K3BeH5 (space group I4/mcm), H vacancy by r2SCAN+rVV10, against HSE06's band edges -> donor ionization energy ΔED from the conduction band edge 2.11 eV, acceptor level above the VBM 4.74 eV, deepest defect transition level, from the nearer of the VBM and CBM 2.11 eV